Computed values

- WSi$_2$C$_3$(010) surface (Imm2, #44), t$_{film}$ = 4.8 Å: DFT (r2SCAN) density of states within about 0.2 eV of the Fermi level 0.124 states/eV per atom
- La8P4SeS2 (C2/m): HSEsol volume 27.8 Å³ per atom
- MnRu$_4$Ir (Pm, #6): DFT (PBEsol) mean distance from Ir to its 12 nearest neighbours 2.663 Å, mean distance from Ru to its 12 nearest neighbours 2.650 Å
- In$_2$B$_5$N$_7$ (Cm, #8), Ga on the B site (Ga$_\text{B}$) (site 4 of 5), 1 of 15 replaced: GW (G₀W₀@r²SCAN) computed widest gap near the Fermi level 1.594 eV, computed gap between filled and empty levels 1.594 eV